DFT results

diamond cubic Si, pair made of a H interstitial defect and Zn on a lattice site (H_i–Zn_Si), charge 0, C1 but nearly Cs symmetry, local vibrational mode: the 2nd highest of 2, a bend or wag of H across its bonds to Si and Zn
functional: r2SCAN
remark: less sure, as it changed much in a smaller cell
share of the mode's kinetic energy (on the defect's H): 0.52
share of the mode's kinetic energy (on a Si 1.49 Å from the defect's H): 0.22
share of the mode's kinetic energy (on a nearby Si): 0.08
share of the mode's kinetic energy (on a Zn 1.72 Å from the defect's H): 0.02
angle of the motion from a ⟨110⟩ direction (for the defect's H): 20 degrees

monoclinic HfO2, pair made of a Mg-on-Hf substitution and a C-on-O substitution (MgHf–CO), charge +2, at a 3-fold site of O, C1 symmetry, local vibrational mode: the 3rd highest of 3
functional: r2SCAN
remark: may lie within the host's longitudinal optical band
share of the mode's kinetic energy (on an O 1.33 Å from the defect's C): 0.43
share of the mode's kinetic energy (on an O 1.31 Å from the defect's C): 0.34
share of the mode's kinetic energy (on the defect's C): 0.20

4H-SiC, pair made of an O interstitial defect and a P-on-C substitution (O_i–P_C), 4H polytype, charge -1, Cs symmetry, local vibrational mode: the only one found about its light atoms, mainly a stretch of Si-O
functional: r2SCAN
remark: the structure may be metastable in r2SCAN
share of the mode's kinetic energy (on the defect's O): 0.43
share of the mode's kinetic energy (on a nearby C, the highest in share of 3 such): 0.18
share of the mode's kinetic energy (on a Si 1.65 Å from the defect's O): 0.09
share of the mode's kinetic energy (on a nearby C, the 2nd highest in share of 3 such): 0.09
share of the mode's kinetic energy (on a nearby C, the 3rd highest in share of 3 such): 0.08
angle of the motion from the c axis (for the defect's O): 81 degrees